Simulation summary

Within PBE0-D3(BJ)//ωB97X-D3(BJ), the gas-phase dissociative ionization e⁻ + c-C3F6O → C2F3O⁺ (SMILES F[C]1OC1(F)F) (rearranged) + CF3 + 2 e⁻ (parent molecule: hexafluoropropylene oxide) is found to have a thermochemical threshold at 0 K of 12.02 eV.

Within r²SCAN+rVV10, a surface W atom (bonded to 10 W, and to Cl of the adsorbate; level with the adsorbate-free surface's top heavy atom; one of 2 alike) beside the adsorbed product of the step HfCl4 → HfCl3* + Cl* on clean W(110) (surface coverage 0.88 nm⁻²) (remark: the product may have lower forms) is found to have a minimum W–W bond length of 2.69 Å, a maximum W–W bond length of 3.17 Å and a W–Cl(ads) bond length of 2.57 Å.

tin-doped Hf₀.₅Zr₀.₅O₂, orthorhombic, space group Pbcn (No. 60), 37.5% cation-site doping (zero pressure, one Sn₁₂Hf₁₀Zr₁₀O₆₄ SQS) was studied in r²SCAN (remark: not checked against measurements), where its calculated energy gap (counting any defect levels) equals 3.89 eV.

polar orthorhombic (Pca21) ZrO₂ with La on 6.25% of the cation sites and Ta on 6.25% of the cation sites ((001) layer strained biaxially by -2%, random alloy modelled by a single Zr₂₈La₂Ta₂O₆₄ SQS, no domain walls, long axis as 1 and polarization direction as 3, fluorite taken as the nonpolar reference) was studied in LDA (remark: not checked against measurements), where its effective piezoelectric coefficient d33,f of a clamped film along the film normal equals -4.12 pm/V.

Within ωB97M-V//ωB97X-D3(BJ), the gas-phase dissociation CF3OCHF2⁻ (in loosely held pieces) → CF3OCF2 + H⁻ (parent molecule: difluoromethyl trifluoromethyl ether) (remark: not checked against measurements) is found to have a ΔE_diss(0 K) of 4.13 eV.

Within scalar-relativistic r²SCAN, a single gas-phase pair of neutral Si and Br atoms (lowest-energy spin-unrestricted solution found) is found to have a ⟨S²⟩ at 1.8 Å of 0.76 and a ⟨S²⟩ at 2 Å of 0.76.

Within ωB97X-D3(BJ), the product complex of the gas-phase reaction MoCl5 + Si(OCH3)(OSiH3)3 → Mo(OSi(OSiH3)3)Cl4 + CH3Cl (doublet; second reactant: a molecular model of a methoxy group; surface modeled: silica) is found to have a S − S(separated reactants) at 298 K and 1 bar of -215.1 J/(mol K), a total Hirshfeld charge of the reactant 1 fragment of 0.07 e and an integrated spin density on the atoms of reactant 1 of 1.01.

Within harmonic transition-state theory on RPBE//rev-vdW-DF2, NH₃* + F* → NH₂* + HF* on Mo(110) (7.1 F/nm² precoverage) (1.12 nm² of surface per periodic cell) (remark: the layer rearranges into a higher form than its reference, and a lower one may exist) is found to have a log10 of the forward rate constant in s⁻¹ at 200 °C, per site at unit coverages of 3.4, a log10 of the forward rate constant in s⁻¹ at 300 °C, per site at unit coverages of 5.1 and a log10 of the forward rate constant in s⁻¹ at 400 °C, per site at unit coverages of 6.3.

one Ni atom on free-standing monolayer 1T-TiS2 with one S vacancy in the upper face (where it lands from above, in a periodic sheet of 47 atoms) was studied in r²SCAN+rVV10, where its work function of the atom-bearing side equals 5.53 eV.

Within PBE0-D3(BJ)//ωB97X-D3(BJ), the gas-phase dissociative electron attachment e⁻ + Ge(NHMe)4 → Ge(NHMe)3 + NHMe⁻ (remark: not checked against measurements) is found to have a thermochemical threshold at 0 K of 2.96 eV.

A Ga atom (bonded to 4 O; 3.73 Å from the defect) at an O vacancy holding one H (charge +1; as H on metal; the missing O was bonded to 2 Ga and 1 Zn; nearest metals Ga at 1.8 Å, Zn at 1.9 Å, Zn at 2.5 Å, Ga at 3.2 Å and Zn at 3.6 Å) in amorphous gallium zinc oxide with an atomic Ga:Zn ratio of 1:2 was studied in r²SCAN (remark: such values missed their lab check; a learned potential made the glass; includes a lasting rearrangement of the glass), where its C_Q(⁷¹Ga) equals 11.4 MHz and its electric field gradient asymmetry parameter equals 0.24.

Within ωB97M-V//ωB97X-D3(BJ), gaseous RuBr(CO)4 (name: bromotetracarbonylruthenium) is found to have a Ru 4d weight in the hole orbital created by vertical ionization of 43 %, a C 2p weight in the hole orbital created by vertical ionization of 18 %, a C 2s weight in the hole orbital created by vertical ionization of 13 %, a Br 4p weight in the hole orbital created by vertical ionization of 11 %, an O 2p weight in the hole orbital created by vertical ionization of 8 % and an ionized-orbital character not attributable to occupied free-atom shells (vertical ionization) of 5 %.

Within HISS, O at an interstitial site in amorphous In-Ga-Zn oxide (In:Ga:Zn = 2:1:2 at. ratio) (at a site where it rests at charge 0 as a peroxide ion, with O bonded to Zn at 1.99 Å, Zn at 2.05 Å, and O bonded to Ga at 2.10 Å, In at 2.24 Å, Zn at 2.25 Å, Fermi level at the conduction band minimum, against ½O2) (remark: a learned potential made the glass; not checked against measurements, and a related check on crystals missed; one site in one model) is found to have an energy of formation for charge state 0 of 0.78 eV and an energy of formation for charge state -2 of -1.31 eV.

Si(100)-(2×1), with one H on each dimer atom, after replacing 1.7 H per nm² by Br (1.18 nm² cell) was studied in HSE06//r²SCAN+rVV10 (remark: r2SCAN+rVV10 missed its lab check on level shifts), where its highest occupied energy level of the slab with respect to vacuum equals -5.87 eV and its conduction band minimum of the slab relative to vacuum equals -4.02 eV.

Within ωB97M-V//ωB97X-D3(BJ), the gas-phase dissociation Al(Me-amd)⁺ → Al + Me-amd⁺ (rearranged) (Me-amd: N,N'-dimethylacetamidinato) (remark: not checked against measurements) is found to have a ΔE_diss(0 K) of 5.96 eV.

MoO2Br2 adsorbed on a full inhibitor layer of butanethiol (bound by BuSH → C4H9S* + ½ H2; 5.6 per nm²), less one molecule per cell, on clean TiN (100) facet (cell footprint 1.78 nm²) was studied in transition-state theory on optB88-vdW//r²SCAN+rVV10 (remark: not checked against measurements; it binds more strongly between the inhibitors; its electronic state is in doubt; rates may be too high at low temperature; the reference layer relaxed to a lower form; with estimated vibrations), where its log10 of the rate constant for non-dissociative desorption in s⁻¹ at 250 °C equals 12.8.